Calculated properties

- La2Ir2AlGa2 (space group Cm, no. 8): PBEsol formation enthalpy -0.7 eV atom⁻¹
- Cd4HgSeTe4 (space group Cm, no. 8), (010) facet, 9.1 Å slab: HLE16 VBM depth below vacuum 6.7 eV
- ScMnRh2 (space group P4/mmm, no. 123), Ti on the Sc site, sublattice concentration 1/8: MACE-MPA-0 (machine-learned potential) substitutional energy 0.2 eV
- MnGe2 (space group I4/mcm), Co substituting for Mn, 1 in 8: r²SCAN (remark: doubtful: the cells may differ in a second way, such as a distortion that only some of them made, so their differences needn't come from the stated change) substitutional energy -0.2 eV
- ZrTiZnGa (space group I-4m2, no. 119), Sc on the Zr site, sublattice concentration 1/8: r²SCAN density of states within about 0.4 eV of the Fermi energy 0.725 states/eV per atom
- Y6Bi5Te (space group C2/m), (010) surface, 13.2 Å film: HISS density of states within about 0.2 eV of the Fermi energy 0.271 states/eV per atom
- BaFeSi3 (space group I4mm, no. 107), neutral Si vacancy (5-fold site), 25-atom supercell, referenced to the pure elements: r²SCAN formation energy E_f -1.3 eV
- TaNb2Mo3 (space group Amm2, no. 38), (010) facet, 9.6 Å slab: r2SCAN+SOC electron work function 3.8 eV
- TiNb2Ru3 (space group P-3m1, no. 164), (11-20) facet, 6.6 Å slab: r2SCAN+SOC electron work function 4.6 eV
- W13Cr3 (space group Amm2, no. 38), Ti on the W site (site 2 of 7), sublattice concentration 1/26: r2SCAN+rVV10 substitutional energy -0.7 eV
- YMn6Ge6 (space group P6/mmm), (10-11) surface, 7.7 Å film: PBEsol calculated VBM–CBM gap 0.0 eV
- CaFeNiSi2 (space group I-4m2, no. 119), (100) facet, 5.8 Å slab: PBEsol magnetization M 0.2 Bohr magnetons per atom
- BaMgAu2Zn (space group I-4m2, no. 119), (100) facet, 8.7 Å slab: HSE06 electron work function 3.3 eV
- MnCu2In (space group Fm-3m, no. 225), (110) facet, 6.5 Å slab: AM05 DOS spin polarization near EF -38.37 %, largest on-site spin moment 3.806 Bohr magnetons
- PbSn4STe4 (space group I4/mmm, no. 139): rev-vdW-DF2 G_VRH 23.10 GPa, polycrystalline Young's modulus (Hill) 58.24 GPa, C11 72.56 GPa, C12 43.67 GPa, C13 6.51 GPa
- RbKPdBr4 (space group Pmmm, no. 47), neutral K vacancy, 28-atom supercell, referenced to the pure elements: HSE06 (remark: doubtful: it includes the strain energy of another functional's geometry) formation energy E_f 5.1 eV
- WTi2O6 (space group P-31m, no. 162): HSE06 calculated VBM–CBM gap 0.0 eV
- YRuP (space group P-62m, no. 189), Co on the Ru site, sublattice concentration 1/9: HSE06 substitutional energy 1.3 eV
- YPt2Cu (space group P4/mmm, no. 123): r2SCAN+SOC density of states within about 0.4 eV of the Fermi energy 0.166 states/eV per atom
- FeRuAl6 (space group Pmn21): SevenNet-0 (machine-learned potential) formation enthalpy -0.4 eV atom⁻¹
- Hf2MoWO10 (space group Pm, no. 6): LDA (remark: doubtful) hole effective mass mh* harmonically averaged over directions 2.437 m_e
- Sn2Pt3S2Se8 (space group P3m1, no. 156), P on the S site (next to 3 Pt), sublattice concentration 1/6: r²SCAN density of states within about 0.4 eV of the Fermi energy 0.125 states/eV per atom
- SnGe4Si (space group Cm, no. 8): PBEsol formation enthalpy 0.0 eV atom⁻¹
- Sc2S2BrI (space group Pmm2, no. 25): HSEsol calculated smallest direct gap 2.756 eV
- Ti4Fe3RuAl8 (space group P-43m, no. 215): HSE06 ΔH_mix relative to TiRuAl2 (F-43m) and TiFeAl2 (F-43m) 1.299 meV/atom
- ordered Sn1.5Si1.5N4 (space group Imm2, no. 44): HSE06 density ρ 6.194 g cm⁻³, ⟨dNN⟩ 1.893 Å, unit-cell edge length a 5.912 Å, length of lattice vector b 5.995 Å, c 8.357 Å, average distance from Si to its 4 nearest neighbors 1.887 Å
- fergusonite LuNbO4 (space group C2/c, no. 15): HSE06 calculated max. energy gap near EF 5.290 eV, calculated HOMO-LUMO gap 5.290 eV
- Zr2MoO6 (space group C2/m, no. 12): r²SCAN reflectance (589 nm) 18.39 %, 589 nm refractive index 2.493, extinction coefficient κ (λ = 589 nm) 0.133, 193 nm refractive index 2.428, extinction coefficient κ (λ = 193 nm) 0.955
- CrMoRu6 (space group P-6m2, no. 187): LAK mean atomic volume 14 Å³/atom
- ZnCd3Hg2O6 (space group Cm, no. 8): MACE-MPA-0 (machine-learned potential) highest Gamma-point phonon wavenumber of the calculated cell 629.5 1/cm
- Ti2CrCN2 (space group I4mm, no. 107), neutral Cr vacancy, supercell size: 30 atoms: HSE06 (remark: not the ground state) density of states within about 0.4 eV of the Fermi energy 0.095 states/eV per atom, DOS spin polarization near EF -48.64 %, cell spin magnetic moment 11.11 Bohr magnetons, largest on-site spin moment 2.485 Bohr magnetons
- Y4ScAu5 (space group P4/mmm, no. 123), (110) facet, 4.9 Å slab: HSE06 density of states within about 0.2 eV of the Fermi energy 0.787 states/eV per atom